{"formula": "Pt adatom on free-standing 1L 1H-WSe₂ with one top-face Se atom exchanged for O", "case": "landing site when arriving from above", "xc": "r²SCAN+rVV10", "remark": "this method missed its lab check", "vertical displacement from the sheet midplane, upward positive [angstrom]": 2.75}
{"formula": "the gas-phase dissociative ionization e⁻ + Mo(C2H4)(CO) → Mo(C2H4)⁺ + CO + 2 e⁻", "xc": "PBE0-D3(BJ)//ωB97X-D3(BJ)", "remark": "not checked against measurements; a ground state's spin is unsure", "thermochemical onset at 0 K [eV]": 7.88}
{"formula": "H₂S/Co(0001), clean surface", "case": "coverage 1.19 per nm², reacted: split into S (on Co) and 2 × H (on Co), 2 S-H bonds opened", "xc": "RPBE", "remark": "the same calculation in r2SCAN+rVV10 missed its lab check; other products may be lower", "E_ads for reactive adsorption from the gas phase (negative if exothermic) [eV]": -2.16}
{"formula": "cerium-doped ZrO₂ in the polar Pca2_1 phase, Ce on 6.25% of cation sites", "case": "(111) thin film, in-plane biaxial strain -1%, one Zr₃₀Ce₂O₆₄ quasirandom supercell, homogeneous ferroelectric switching with the path passing through the tetragonal polymorph", "xc": "HSE06 on r²SCAN+rVV10 geometries", "calculated bandgap energy (at the transition state) [eV]": 4.19}
{"formula": "5-layer stack of WSe2 in AbA BaB CbC BaB AbA stacking", "case": "site order: bottom to top, uppercase = anion", "xc": "optB86b-vdW", "remark": "not checked against measurements", "VBM relative to the vacuum level above [eV]": -5.069, "conduction band minimum relative to the top vacuum level [eV]": -3.992}
{"formula": "amorphous In-Ga-Zn oxide (In:Ga:Zn = 4:1:1)", "case": "In atom (neighbours O at 2.04, 2.07, 2.10, 2.23 and 2.30 Å; nearest metal Ga at 3.26 Å; 2.69 Å from the defect) at interstitial H (charge 0; as H on metal; nearest metals In at 2.2 Å, In at 2.6 Å, Ga at 2.6 Å, In at 2.7 Å and In at 3.0 Å)", "xc": "HSE06 on r²SCAN geometries", "remark": "a learned potential made the glass; the structure isn't a minimum in HSE06; this form is never the stable one in HSE06", "integrated s spin density within the atom's PAW sphere [electrons]": -0.003, "n_p↑ − n_p↓ within the atomic PAW sphere [electrons]": -0.003, "d-projected spin population within the atomic PAW sphere [electrons]": -0.001}
{"formula": "Al(C₂H₅)F(ads) → AlF(ads) + C₂H₅(ads) on γ-TiAl(110) with Al termination", "xc": "r²SCAN+rVV10//rev-vdW-DF2", "remark": "this method puts whole depositions too far uphill; the slab's lower magnetic state isn't used", "energy change of the surface reaction, each species adsorbed on its own [eV]": 0.64}
{"formula": "tetragonal (P42/nmc) Hf0.5Zr0.5O2 with Y on 6.25% of the cation sites and compensating vacancies on 1.56% of the O sites", "case": "clamped to the polar phase's (001) plane at +2% biaxial strain, in its own lowest orientation, one quasi-random Hf15Zr15Y2O63 cell", "xc": "HSE06 on r²SCAN+rVV10 geometries", "remark": "the same calculation in r2SCAN+rVV10 missed its lab check; the tetragonal cell is distorted, and is tetragonal only on average", "energy relative to the polar orthorhombic Pca2_1 film [meV per formula unit]": -41.0}
{"formula": "beta-YAl₃", "sg": "R3̄m", "case": "crystal structure from r2SCAN", "xc": "r2SCAN", "⟨v_F⟩ [×10⁵ m/s]": 6.77}
{"formula": "the reaction 2 Ni(PF3)4(g) + SiH3N(CH3)2(g) → Ni2Si(s) + 8 PF3(g) + CH3NCH2(g) + 2 H2(g)", "xc": "CCSD(T) with measured sublimation enthalpies and rev-vdW-DF2's formation energy of the solid", "ΔH_r at 298 K [eV]": 3.19}
{"formula": "[Ga(NH₃)₂(H₂O)₄]³⁺ + NH₃ ⇌ [Ga(NH₃)₃(H₂O)₃]³⁺ + H₂O in water", "xc": "PBE0-D3(BJ)/SMD//B3LYP-D4 with no outer waters", "remark": "the same calculation in ωB97M-V/SMD missed its lab check; the method's mean absolute error on like measurements is 8.8 log units", "log K for binding at 25 °C": 6.9}
{"formula": "a free-standing (001) film of 6 cation layers cut from θ (C2/m) Al2O3", "case": "indexed on a 11.8 × 2.9 × 5.6 Å cell, 2×1 cell, with 1 H2O taken up on each face per 34 Å² cell", "xc": "r²SCAN+rVV10", "remark": "this method missed its lab check", "surface energy γ (mean of both faces, relative to the crystal and free H2O at 0 K) [J/m2]": 0.97, "total-energy change on adsorption per H₂O added to the pristine slab (negative if stabilizing) [eV]": -3.758}